CrB-type tantalum monoboride by GGA-PBE → magnetization M 0.0 μB per atom
SrCu2Ga in R-3m, no. 166 by GGA-PBE → magnetization M 0.0 μB per atom